{"formula": "HfO2", "sg": "Pca21", "case": "C on O's site next to a vacancy of O, charge -1, spin 1/2, on the O site with 3 Hf at a mean 2.10 Å and the O site with 4 Hf at a mean 2.18 Å, about C1 symmetry, nucleus: O with 3 Hf at 2.05 to 2.17 Å, 3.74 Å from the atom with the most spin", "xc": "HSE06", "remark": "this charge is never the stable one; the electron may be partly the host's own", "¹⁷O A_iso [MHz]": -9.16, "uniaxial hyperfine constant b of the oxygen-17 nucleus (A∥ = a + 2b) [MHz]": -2.62, "¹⁷O NQCC [MHz]": 1.68, "EFG asymmetry parameter η": 0.44, "Voronoi spin population of the atom [electrons]": 0.041, "integrated s spin density inside the atomic PAW sphere [electrons]": 0.001}
{"formula": "quartz (silicon(IV) oxide)", "sg": "P3221", "case": "missing O atom neighboring a Sn substitutional on Si, charge +1, spin 1/2, about C1 symmetry, nucleus: O with 1 Si at 1.60 Å and 1 Sn at 1.94 Å, 1.94 Å from the atom with the most spin", "xc": "r2SCAN on HSE06 geometries", "remark": "this charge is never the stable one; in a test radical the isotropic part was over 25% off the all-electron value", "¹⁷O A_iso [MHz]": -76.0, "uniaxial hyperfine constant b of the oxygen-17 nucleus (A∥ = a + 2b) [MHz]": -13.1}
{"formula": "corundum (aluminum(III) oxide)", "case": "missing O atom neighboring a N substitutional on O, charge 0, spin 1/2, about C1 symmetry, nucleus: O with 4 Al at 1.88 to 2.00 Å, 1.94 Å from the atom with the most spin", "xc": "r2SCAN on HSE06 geometries", "remark": "in a test radical the isotropic part was over 25% off the all-electron value", "¹⁷O A_iso [MHz]": -31.0, "uniaxial hyperfine constant b of the oxygen-17 nucleus (A∥ = a + 2b) [MHz]": -4.69}